First-principles data

* Ta3Au (space group P4/mmm): BEEF-vdW formation enthalpy 0.01 eV/atom
* BaCuBi (space group P6₃/mmc): r2SCAN formation enthalpy -0.68 eV/atom
* CdTiAl₂ (space group P4/mmm): PBEsol formation enthalpy -0.26 eV/atom
* CaHgGe (space group P63/mmc): MS2 (remark: doubtful: it includes the strain energy of another functional's geometry) formation enthalpy -0.50 eV/atom
* AlGaTeSSe (space group Cc), superlattice period 1 + 1: PET-OMAD-S (machine-learned potential) formation enthalpy -0.62 eV/atom
* Sc₃AsS₂ (space group Immm): PET-OMat-S (machine-learned potential) formation enthalpy -1.72 eV/atom
* CaPbTl₂Se₂Br₂ (space group R3m), superlattice period 2 + 2: rev-vdW-DF2 formation enthalpy -1.14 eV/atom
* Ag₂AlGaO₄ (space group P3̄m1), superlattice period 1 + 1: PBEsol formation enthalpy -1.65 eV/atom
* AuCuCoSn (space group Pmmm): SevenNet-0 (machine-learned potential) formation enthalpy 0.10 eV/atom
* KNaCd2Bi2 (space group P-3m1): HSE06 (remark: doubtful: it includes the strain energy of another functional's geometry) formation enthalpy -0.34 eV/atom
* LaZrScSi (space group Amm2), superlattice period 1 + 1: PBEsol formation enthalpy -0.43 eV/atom
* Ag₂SnAsS₄ (space group P1): optB88-vdW (remark: doubtful: it includes the strain energy of another functional's geometry) formation enthalpy -0.31 eV/atom
* BaAuSi (space group P6̄m2): HSE06 (remark: doubtful: it includes the strain energy of another functional's geometry) formation enthalpy -0.57 eV/atom
* VPdPt (space group Pmmm), 1 + 1 superlattice: LDA formation enthalpy -0.47 eV/atom
* Ta₅V₅Cu₂ (space group Pmma), superlattice period 2 + 2: PET-OMAD-S (machine-learned potential) formation enthalpy 0.11 eV/atom
* orthorhombic Cu2GeSe3 (space group Imm2): SCAN (remark: doubtful: it includes the strain energy of another functional's geometry) formation enthalpy -0.27 eV/atom [experiment: formation enthalpy = -174.5 kJ/mol, or -0.3014 eV/atom (298 K, EMF)]